DFT results

[derived from r2SCAN and from AFQMC on cohesion (with the RPA's size correction)] ilmenite zinc tin trioxide: E_coh/V (AFQMC) = 0.385 eV/Å³
[derived from r2SCAN and from AFQMC on cohesion (with the RPA's size correction)] scandium oxysulphide (Sc2O2S) (P63/mmc, No. 194): E_coh/V (AFQMC) = 0.489 eV/Å³
[derived from r2SCAN and from AFQMC on cohesion (with the RPA's size correction)] AlSiCN (P3m1, No. 156): E_coh/V (AFQMC) = 0.590 eV/Å³
[derived from r2SCAN and from AFQMC on cohesion (with the RPA's size correction)] YAlCO (P63mc, No. 186): E_coh/V (AFQMC) = 0.481 eV/Å³
[derived from r2SCAN and from AFQMC on cohesion (with the RPA's size correction)] alpha-hexaboron monoxide: E_coh/V (AFQMC) = 0.859 eV/Å³
[derived from r2SCAN and from AFQMC on cohesion (with the RPA's size correction)] monoclinic AlNbO4 (C2/m): E_coh/V (AFQMC) = 0.567 eV/Å³